Formula & Space group & Method & Remark & Enthalpy of formation [eV atom⁻¹] \\
\hline
Ta2ReMn & Pmma & TPSS & doubtful: it includes the strain energy of another functional's geometry & -0.33 \\
In4GaAsSb4 & R3m & HSE06 & doubtful: it includes the strain energy of another functional's geometry & -0.23 \\
Ba$_2$ZnNSb & P2$_1$/m & HSE06 & - & -0.81 \\
LaIrSb & P$\bar{6}$2m & HSE06 & doubtful: it includes the strain energy of another functional's geometry & -0.99 \\
Ti6VMoC6N2 & Pm & GAM & doubtful: it includes the strain energy of another functional's geometry & -0.34 \\
ZnHg$_2$BiI$_3$ & Pm & vdW-DF3-opt1 & doubtful: it includes the strain energy of another functional's geometry & -0.36 \\
SrAsH & P2$_1$/m & LDA & doubtful: it includes the strain energy of another functional's geometry & -0.78 \\
Ag$_6$GeSO$_8$ & I4$_1$/amd & r2SCAN & - & -0.89 \\
Zr$_2$VN$_2$ & C2/m & HSE06 & doubtful: it includes the strain energy of another functional's geometry & -1.48 \\
Mn$_3$Co$_7$ & P4/mmm & PBEsol & not the ground state; doubtful & 0.01 \\
cesium auride oxide & P6$_3$/mmc & LDA & doubtful: it includes the strain energy of another functional's geometry & -0.83 \\
Ru$_2$CoAg & P3m1 & AM05 & doubtful: it includes the strain energy of another functional's geometry & 0.26 \\
Ta4MoVC6 & C2/m & r2SCAN+rVV10 & doubtful: it includes the strain energy of another functional's geometry & -0.57 \\
Mg$_3$Ir$_2$CuIn$_3$ & P$\bar{6}$2m & r2SCAN+D3(BJ)-ATM & - & -0.26 \\
MgCuPI & Pmm2 & LDA & doubtful: it includes the strain energy of another functional's geometry & -0.33 \\
BaSr$_3$Bi$_2$S & I4mm & HSE06 & - & -1.39 \\